Calculated properties

| Compound | System | Method | Remark | Dissociation barrier of adsorbed H2 (MLIP, on MLIP-relaxed structures) [eV] | Transition-state energy E_TS for dissociative adsorption of H2 (ML force field for both relaxation and energies) [eV] |
|---|---|---|---|---|---|
| CsCl-type PdCu | (110)-oriented surface | PET-MAD, on structures that it relaxed and DFT didn't | on (110), next to Pd | 0.11 | -0.17 |